Simulation summary

* YRh5P2 in Immm: r²SCAN shortest Rh–P distance 2.24 Å, shortest Y–P distance 3.09 Å